Task: estimate the HSE06 at r²SCAN's lattice result for the O self-interstitial in low quartz (O<sub>2</sub>Si) (charge -2, C1 symmetry).
Answer: minimum O-Si bond distance at the defect in the 72-site cell with one k-point 1.652 Å